First-principles data

- amorphous indium-zinc oxide (2:1 In:Zn), O atom (bonded to 3 In; 2.62 Å from the defect) at interstitial H (charge +1; as a hydroxyl; nearest metals Zn at 2.4 Å, In at 2.8 Å, In at 2.8 Å, In at 2.9 Å and In at 3.2 Å): r²SCAN (remark: not checked against measurements; a learned potential made the glass; without the cell's charged background, about 0.2 eV higher per unit of positive charge; with the core hole its sign may differ) initial-state ΔBE(O 1s) vs. the O mean in the defect-free film -0.27 eV, defect-induced initial-state shift in the O 1s binding energy of the same atom -0.09 eV
- amorphous 1:3:6 indium-gallium-zinc oxide, O atom (bonded to 3 In and 1 Zn; 3.42 Å from the defect) at interstitial H (charge -1; as H on metal; nearest metals Zn at 1.6 Å, Zn at 1.8 Å, Ga at 2.5 Å, Zn at 3.1 Å and In at 3.2 Å): r²SCAN (remark: not checked against measurements; a learned potential made the glass; usually not the lowest form at this charge; without the cell's charged background, about 0.2 eV higher per unit of positive charge; with the core hole its sign may differ) initial-state ΔBE(O 1s) vs. the O mean in the defect-free film -0.41 eV, defect-induced initial-state shift in the O 1s binding energy of the same atom -0.09 eV
- amorphous 2:1:3 indium-gallium-zinc oxide, O atom (neighbours Zn at 2.00 Å (which has 4 O), Zn at 2.02 Å (4 O), Zn at 2.07 Å (4 O), In at 2.12 Å (4 O); 2.32 Å from the defect) at an O vacancy (charge +2; the missing O was bonded to 2 In and 1 Zn; nearest metals Zn at 2.1 Å, In at 2.4 Å, In at 2.8 Å, Zn at 3.1 Å and Zn at 3.1 Å): r²SCAN (remark: not checked against measurements; a learned potential made the glass; includes a lasting rearrangement of the glass; without the cell's charged background, about 0.2 eV higher per unit of positive charge; with the core hole its sign may differ) initial-state ΔBE(O 1s) vs. the O mean in the defect-free film 0.73 eV, defect-induced initial-state shift in the O 1s binding energy of the same atom 1.06 eV
- amorphous 1:4:1 indium-gallium-zinc oxide, O atom (bonded to 1 Ga and 2 Zn; 3.57 Å from the defect) at an O vacancy holding one H (charge -1; as H on metal; the missing O was bonded to 1 In, 1 Ga and 1 Zn; nearest metals Zn at 2.2 Å, Ga at 2.2 Å, In at 2.5 Å, Ga at 2.8 Å and Zn at 3.1 Å): r²SCAN (remark: not checked against measurements; a learned potential made the glass; it may ionize in a larger cell; metals trap two of the electrons, and in HSE06 such forms are almost never as stable as charge +1; without the cell's charged background, about 0.2 eV higher per unit of positive charge; with the core hole its sign may differ) initial-state ΔBE(O 1s) vs. the O mean in the defect-free film -0.38 eV, defect-induced initial-state shift in the O 1s binding energy of the same atom -0.01 eV
- amorphous In-Zn oxide (In:Zn = 5:1), O atom (bonded to 4 In; 3.62 Å from the defect) at interstitial H (charge -1; as a hydroxyl; nearest metals Zn at 2.6 Å, In at 2.6 Å, In at 2.7 Å, In at 2.8 Å and In at 2.8 Å): r²SCAN (remark: not checked against measurements; a learned potential made the glass; it may ionize in a larger cell; metals trap two of the electrons, and in HSE06 such forms are almost never as stable as charge +1; includes a lasting rearrangement of the glass; without the cell's charged background, about 0.2 eV higher per unit of positive charge; with the core hole its sign may differ) initial-state ΔBE(O 1s) vs. the O mean in the defect-free film -0.18 eV, defect-induced initial-state shift in the O 1s binding energy of the same atom 0.04 eV
- amorphous In2O3, O atom (bonded to 3 In; 2.72 Å from the defect) at an O vacancy holding two H (charge 0; as two H on metals; the missing O was bonded to 4 In; nearest metals In at 2.0 Å, In at 2.2 Å, In at 2.3 Å, In at 2.4 Å and In at 3.3 Å): r²SCAN (remark: not checked against measurements; a learned potential made the glass; with the core hole its sign may differ) initial-state ΔBE(O 1s) vs. the O mean in the defect-free film -0.08 eV, defect-induced initial-state shift in the O 1s binding energy of the same atom -0.31 eV
- amorphous In-Ga-Zn oxide (In:Ga:Zn = 3:1:1), O atom (bonded to 3 In and 1 Ga; 3.73 Å from the defect) at an O vacancy with one H 4.0 Å away (charge -1; as H on metal; the missing O was bonded to 2 In and 2 Zn; the metals nearest to the vacant site are Ga at 1.6 Å, In at 1.6 Å, Zn at 2.1 Å, Ga at 3.2 Å and Zn at 3.4 Å): r²SCAN (remark: not checked against measurements; a learned potential made the glass; it may ionize in a larger cell; metals trap two of the electrons, and in HSE06 such forms are almost never as stable as charge +1; without the cell's charged background, about 0.2 eV higher per unit of positive charge; with the core hole its sign may differ) initial-state ΔBE(O 1s) vs. the O mean in the defect-free film 0.28 eV, defect-induced initial-state shift in the O 1s binding energy of the same atom 0.00 eV
- amorphous indium-zinc oxide (1:3 In:Zn), O vacancy holding one H (charge -1; with two electrons trapped on metals): r²SCAN (remark: not checked against measurements; a learned potential made the glass; without the cell's charged background, about 0.2 eV higher per unit of positive charge; with the core hole its sign may differ; most sites may ionize in a larger cell; some sites aren't minima in HSE06; some sites include a lasting rearrangement of the glass; most sites are probably less stable than at charge +1) initial-state O 1s BE shift (avg. over O within 4 Å of the defect vs. same atoms without it, avg. of 27 sites) -0.08 eV, initial-state O 1s BE shift (avg. over O within 4 Å of the defect vs. same atoms without it, min. of 27 sites) -0.18 eV, ΔBE(O 1s) (initial state, with defect minus without for the same atoms, mean over O at r ≤ 4 Å from the defect, max over 27 sites) 0.09 eV
- amorphous In-Ga-Zn oxide (In:Ga:Zn = 2:1:1), O atom (bonded to 2 In, 1 Ga and 1 Zn; 2.80 Å from the defect) at an O vacancy holding one H (charge -1; as H on metal; the missing O was bonded to 3 In and 1 Zn; nearest metals Zn at 1.7 Å, In at 1.9 Å, In at 2.0 Å, In at 2.4 Å and Ga at 3.7 Å): r²SCAN (remark: not checked against measurements; a learned potential made the glass; it may ionize in a larger cell; metals trap two of the electrons, and in HSE06 such forms are almost never as stable as charge +1; without the cell's charged background, about 0.2 eV higher per unit of positive charge; with the core hole its sign may differ) initial-state ΔBE(O 1s) vs. the O mean in the defect-free film 0.44 eV, defect-induced initial-state shift in the O 1s binding energy of the same atom -0.15 eV
- amorphous Ga-Zn oxide (Ga:Zn = 1:2), O atom (bonded to 1 Ga and 3 Zn; to 2 Ga and 2 Zn without the defect; 1.87 Å from the defect) at an O vacancy (charge +2; the missing O was bonded to 4 Zn; nearest metals Zn at 1.9 Å, Zn at 2.1 Å, Zn at 2.4 Å, Zn at 3.0 Å and Zn at 3.3 Å): r²SCAN (remark: not checked against measurements; a learned potential made the glass; without the cell's charged background, about 0.2 eV higher per unit of positive charge; with the core hole its sign may differ) initial-state ΔBE(O 1s) vs. the O mean in the defect-free film 0.40 eV, defect-induced initial-state shift in the O 1s binding energy of the same atom 0.38 eV
- amorphous indium-zinc oxide (1:1 In:Zn), O atom (bonded to 2 In and 2 Zn; 2.63 Å from the defect) at an O vacancy (charge 0; the missing O was bonded to 4 In; nearest metals In at 1.4 Å, In at 2.0 Å, In at 2.4 Å, In at 2.5 Å and Zn at 3.3 Å): r²SCAN (remark: not checked against measurements; a learned potential made the glass; with the core hole its sign may differ) initial-state ΔBE(O 1s) vs. the O mean in the defect-free film 0.43 eV, defect-induced initial-state shift in the O 1s binding energy of the same atom 0.17 eV
- amorphous indium-gallium oxide (1:2 In:Ga), O atom (bonded to 2 In and 2 Ga; 2.80 Å from the defect) at an O vacancy (charge +2; the missing O was bonded to 2 In and 1 Ga; nearest metals In at 2.1 Å, Ga at 2.2 Å, In at 2.5 Å, In at 2.9 Å and In at 3.1 Å): r²SCAN (remark: not checked against measurements; a learned potential made the glass; includes a lasting rearrangement of the glass; without the cell's charged background, about 0.2 eV higher per unit of positive charge; with the core hole its sign may differ) initial-state ΔBE(O 1s) vs. the O mean in the defect-free film -0.07 eV, defect-induced initial-state shift in the O 1s binding energy of the same atom 0.11 eV
- amorphous indium-gallium oxide (3:1 In:Ga), O atom (bonded to 4 In; to 3 In without the defect; 2.50 Å from the defect) at an O vacancy holding one H (charge -1; as H on metal; the missing O was bonded to 4 In; nearest metals In at 2.0 Å, In at 2.3 Å, In at 2.3 Å, In at 2.3 Å and In at 3.6 Å): r²SCAN (remark: not checked against measurements; a learned potential made the glass; it may ionize in a larger cell; metals trap two of the electrons, and in HSE06 such forms are almost never as stable as charge +1; without the cell's charged background, about 0.2 eV higher per unit of positive charge; with the core hole its sign may differ) initial-state ΔBE(O 1s) vs. the O mean in the defect-free film -0.20 eV, defect-induced initial-state shift in the O 1s binding energy of the same atom 0.21 eV
- amorphous gallium-zinc oxide (2:1 Ga:Zn), O atom (bonded to 2 Ga and 1 Zn; 2.93 Å from the defect) at interstitial H (charge -1; as H on metal; nearest metals Zn at 1.7 Å, Zn at 1.7 Å, Ga at 2.5 Å, Ga at 3.1 Å and Ga at 3.3 Å): r²SCAN (remark: not checked against measurements; a learned potential made the glass; usually not the lowest form at this charge; includes a lasting rearrangement of the glass; without the cell's charged background, about 0.2 eV higher per unit of positive charge; with the core hole its sign may differ) initial-state ΔBE(O 1s) vs. the O mean in the defect-free film -0.18 eV, defect-induced initial-state shift in the O 1s binding energy of the same atom -0.44 eV
- amorphous In-Ga-Zn oxide (In:Ga:Zn = 2:3:1), O atom (bonded to 1 In and 2 Ga; 3.40 Å from the defect) at an O vacancy holding one H (charge -1; as H on metal; the missing O was bonded to 1 In, 2 Ga and 1 Zn; nearest metals In at 1.6 Å, Ga at 2.0 Å, Ga at 2.1 Å, Zn at 2.7 Å and Ga at 3.5 Å): r²SCAN (remark: not checked against measurements; a learned potential made the glass; it may ionize in a larger cell; metals trap two of the electrons, and in HSE06 such forms are almost never as stable as charge +1; without the cell's charged background, about 0.2 eV higher per unit of positive charge; with the core hole its sign may differ) initial-state ΔBE(O 1s) vs. the O mean in the defect-free film -0.32 eV, defect-induced initial-state shift in the O 1s binding energy of the same atom -0.25 eV
- amorphous indium-zinc oxide (1:2 In:Zn), O atom (bonded to 1 In and 3 Zn; 3.59 Å from the defect) at an O vacancy holding one H (charge -1; as H on metal; the missing O was bonded to 4 Zn; nearest metals Zn at 1.7 Å, Zn at 1.7 Å, Zn at 1.9 Å, Zn at 2.3 Å and Zn at 3.2 Å): r²SCAN (remark: not checked against measurements; a learned potential made the glass; it may ionize in a larger cell; metals trap two of the electrons, and in HSE06 such forms are almost never as stable as charge +1; without the cell's charged background, about 0.2 eV higher per unit of positive charge; with the core hole its sign may differ) initial-state ΔBE(O 1s) vs. the O mean in the defect-free film 0.17 eV, defect-induced initial-state shift in the O 1s binding energy of the same atom -0.10 eV
- amorphous 2:1:2 indium-gallium-zinc oxide, O atom (bonded to 2 In, 1 Ga and 1 Zn; 2.82 Å from the defect) at an O vacancy (charge 0; the missing O was bonded to 2 In, 1 Ga and 1 Zn; nearest metals Zn at 1.5 Å, Ga at 1.6 Å, In at 2.7 Å, In at 2.7 Å and Zn at 3.2 Å): r²SCAN (remark: not checked against measurements; a learned potential made the glass; with the core hole its sign may differ) initial-state ΔBE(O 1s) vs. the O mean in the defect-free film 0.41 eV, defect-induced initial-state shift in the O 1s binding energy of the same atom -0.01 eV
- amorphous Ga-Zn oxide (Ga:Zn = 1:1), O atom (neighbours Ga at 1.80 Å (which has 4 O), Zn at 1.88 Å (3 O), Zn at 1.93 Å (4 O); 2.96 Å from the defect) at an O vacancy holding one H (charge +1; as H on metal; the missing O was bonded to 2 Ga and 1 Zn; nearest metals Zn at 1.9 Å, Ga at 2.0 Å, Ga at 3.1 Å, Zn at 3.3 Å and Zn at 3.5 Å): r²SCAN (remark: not checked against measurements; a learned potential made the glass; without the cell's charged background, about 0.2 eV higher per unit of positive charge; with the core hole its sign may differ) initial-state ΔBE(O 1s) vs. the O mean in the defect-free film 0.12 eV, defect-induced initial-state shift in the O 1s binding energy of the same atom 0.58 eV
- amorphous indium-gallium oxide (1:5 In:Ga), O atom (bonded to 2 In and 1 Ga; 3.15 Å from the defect) at an O vacancy (charge 0; the missing O was bonded to 3 Ga; nearest metals Ga at 1.5 Å, Ga at 1.8 Å, Ga at 2.4 Å, Ga at 2.9 Å and In at 3.6 Å): r²SCAN (remark: not checked against measurements; a learned potential made the glass; with the core hole its sign may differ) initial-state ΔBE(O 1s) vs. the O mean in the defect-free film -0.81 eV, defect-induced initial-state shift in the O 1s binding energy of the same atom -0.14 eV
- amorphous 3:2:1 indium-gallium-zinc oxide, O atom (bonded to 1 In and 2 Ga; 3.00 Å from the defect) at interstitial H (charge -1; as a hydroxyl; nearest metals Ga at 2.4 Å, In at 2.5 Å, In at 2.8 Å, In at 3.0 Å and In at 3.6 Å): r²SCAN (remark: not checked against measurements; a learned potential made the glass; it may ionize in a larger cell; metals trap two of the electrons, and in HSE06 such forms are almost never as stable as charge +1; without the cell's charged background, about 0.2 eV higher per unit of positive charge; with the core hole its sign may differ) initial-state ΔBE(O 1s) vs. the O mean in the defect-free film -0.09 eV, defect-induced initial-state shift in the O 1s binding energy of the same atom 0.10 eV
- amorphous indium-gallium oxide (2:1 In:Ga), O atom (bonded to 2 In and 1 Ga; 2.88 Å from the defect) at interstitial H (charge -1; as H on metal; nearest metals In at 1.9 Å, In at 2.0 Å, In at 2.3 Å, Ga at 3.2 Å and In at 3.3 Å): r²SCAN (remark: not checked against measurements; a learned potential made the glass; usually not the lowest form at this charge; without the cell's charged background, about 0.2 eV higher per unit of positive charge; with the core hole its sign may differ) initial-state ΔBE(O 1s) vs. the O mean in the defect-free film -0.35 eV, defect-induced initial-state shift in the O 1s binding energy of the same atom -0.08 eV
- amorphous 4:1:1 indium-gallium-zinc oxide, O atom (bonded to 2 In and 1 Ga; to 2 In, 1 Ga and 1 Zn without the defect; 2.37 Å from the defect) at an O vacancy (charge +2; the missing O was bonded to 4 In; nearest metals In at 2.2 Å, In at 2.4 Å, In at 2.5 Å, In at 2.7 Å and In at 3.6 Å): r²SCAN (remark: not checked against measurements; a learned potential made the glass; without the cell's charged background, about 0.2 eV higher per unit of positive charge; with the core hole its sign may differ) initial-state ΔBE(O 1s) vs. the O mean in the defect-free film 0.34 eV, defect-induced initial-state shift in the O 1s binding energy of the same atom 0.42 eV
- amorphous 5:1:3 indium-gallium-zinc oxide, O atom (bonded to 2 In, 1 Ga and 1 Zn; 3.97 Å from the defect) at an O vacancy holding two H (charge +2; as one H on metal and a hydroxyl; the missing O was bonded to 2 In, 1 Ga and 1 Zn; nearest metals In at 2.2 Å, Zn at 2.2 Å, In at 2.3 Å, Ga at 2.3 Å and In at 3.4 Å): r²SCAN (remark: not checked against measurements; a learned potential made the glass; without the cell's charged background, about 0.2 eV higher per unit of positive charge; with the core hole its sign may differ) initial-state ΔBE(O 1s) vs. the O mean in the defect-free film 0.27 eV, defect-induced initial-state shift in the O 1s binding energy of the same atom 0.23 eV
- amorphous InGaZnO4 (cooled at 270 K/ps), O atom (bonded to 2 In and 2 Zn; 3.61 Å from the defect) at an O vacancy with one H 4.0 Å away (charge +1; as H on metal; the missing O was bonded to 1 In and 2 Zn; the metals nearest to the vacant site are Zn at 1.8 Å, In at 2.2 Å, Zn at 2.3 Å, In at 2.8 Å and Ga at 3.1 Å): r²SCAN (remark: not checked against measurements; a learned potential made the glass; includes a lasting rearrangement of the glass; without the cell's charged background, about 0.2 eV higher per unit of positive charge; with the core hole its sign may differ) initial-state ΔBE(O 1s) vs. the O mean in the defect-free film 0.12 eV, defect-induced initial-state shift in the O 1s binding energy of the same atom 0.40 eV